Simulation summary

Calculations on the yttrium-chlorine pair (Y<sub>Al</sub>–Cl<sub>O</sub>) in alpha-Al<sub>2</sub>O<sub>3</sub> (charge +2, spin 1/2, about C1 symmetry, nucleus: Al with 5 O at 1.78 to 2.02 Å, 2.37 Å from the atom with the most spin) with DD-PBE0 on HSE06 geometries yield a quadrupole coupling eQVzz/h of ²⁷Al of -8.24 MHz and a net spin on the atom (in its Voronoi cell) of -0.004 electrons.